Computed values

a-Ge18As41Te41 (at.%) by r2SCAN+rVV10 (remark: a learned potential made the glass; this method failed its lab check; its conductivities tend to be low) → thermal conductivity (Allen-Feldman, 300 K) 0.133 W/(m K), thermal diffusivity at 300 K 0.103 mm²/s
amorphous Ta72Ba28 oxide by r2SCAN+rVV10 (remark: a learned potential made the glass; this method failed its lab check; its conductivities tend to be low) → thermal conductivity (Allen-Feldman, 300 K) 0.537 W/(m K), thermal diffusivity at 300 K 0.259 mm²/s